Calculated properties

Formula; Symmetry; Case; Method; Remark; Defect formation energy [eV]
Zr₄NbCN₄; R-3m; neutral boron interstitial (Bᵢ), 30-site supercell, all Δμ = 0 relative to the elemental phases; AM05; doubtful: it includes the strain energy of another functional's geometry; 3.52
ordered Si₁.₅Ge₀.₅C; C222; neutral germanium-on-silicon antisite defect (Ge_Si) (next to 3 C and 1 Ge), 24-site supercell, all Δμ = 0 relative to the elemental phases; GGA-PBEsol; -; 0.75
ordered InSe₀.₇₅S₀.₂₅; R3m; neutral indium-on-selenium antisite defect (In_Se) (site 1 of 3), 32-site supercell, all Δμ = 0 relative to the elemental phases; rVV10; doubtful; 2.27
inverse perovskite Ba₃SiO; -; neutral silicon vacancy defect (v_Si), 40-site supercell, all Δμ = 0 relative to the elemental phases; BEEF-vdW; doubtful: it includes the strain energy of another functional's geometry; 2.16
TlNiGaF6; P312; neutral Tl interstitial, 27-atom cell, from the pure elements; GGA-PBEsol; -; 0.96
Ta₅Ru₆Pt; C2/m; neutral tantalum vacancy defect (v_Ta) (site 2 of 3), 24-site supercell, all Δμ = 0 relative to the elemental phases; r²SCAN; -; 3.23
CrAl₈; I4/mmm; neutral aluminum vacancy defect (v_Al) (next to 10 Al and 2 Cr), 27-atom host supercell, Cr-rich regime; MACE-MPA-0 (machine-learned potential); -; 0.64
Pb₂CdSeTe₂; P-3m1; neutral tellurium-on-lead antisite defect (Te_Pb), 24-site supercell, all Δμ = 0 relative to the elemental phases; GGA-PBEsol; -; 1.26